Simulation summary

MgNiN [P4/mmm], (110) surface, 13.2 Å film / DFT-HSE06 / net magnetic moment μ 0.34 μB/atom
tetragonal Fe5 Pd1 Pt4 [P4/mmm] / DFT-r2SCAN / elastic stiffness constant C13 165.0 GPa / elastic stiffness constant C33 298.4 GPa / elastic stiffness constant C44 100.4 GPa / highest spin magnetic moment among all atomic sites 3.288 μ_B / ν_VRH 0.324 / polycrystalline longitudinal elastic wave velocity v_l 4.762 km/s
pyrochlore calcium pyroantimonate, neutral vacancy on the O sublattice (next to 4 Ca), 44-atom cell, from the pure elements / MACE-MPA-0 (machine-learned potential) / ΔE_f 2.66 eV
TaW4Mo [P21/m] / MS-PBEl (remark: doubtful: it includes the strain energy of another functional's geometry) / E_form -0.08 eV per atom
Ba1 Sb2 Zn2, thin (100)-oriented layer, about 13 Å thick (on the ordered crystal's own axes), with Cu for the outermost Zn / DFT-HSE06 (remark: doubtful) / mean density of states in a window of roughly ±0.2 eV centred on E_F 0.183 states/eV per atom
AgInSe2 [R-3m], Cu substituting for In, 1 in 7 / DFT-PBEsol / mean density of states in a window of roughly ±0.4 eV centred on E_F 0.401 states/eV per atom
orthorhombic ordered Mg0.5Cd0.5S0.5Se0.5(0 1 0) [Pmc21], 21.5 Å film / PBEsol+D3 (remark: doubtful: it includes the strain energy of another functional's geometry) / surface energy σ 0.58 J/m^2
Pd2AuSn [P4/mmm], neutral Pd-on-Sn antisite, 32-atom cell / DFT-r2SCAN / mean density of states in a window of roughly ±0.4 eV centred on E_F 0.417 states/eV per atom